Simulation summary

Within PBEsol+D3(BJ), neutral antisite Ga on the Te sublattice (Ga_Te) (site 4 of 4) in InGa4Te7 (space group Pmn21, No. 31) (24-atom cell, chemical potentials of the pure elements) (remark: doubtful: it includes the strain energy of another functional's geometry) is found to have a formation energy of 0.96 eV.
Within r²SCAN+D3(BJ), a neutral Br monovacancy (V_Br) in Sb4O5Br2 (space group P21/c, No. 14) (44-atom cell, chemical potentials of the pure elements) (remark: doubtful: it includes the strain energy of another functional's geometry) is found to have a formation energy of 2.97 eV.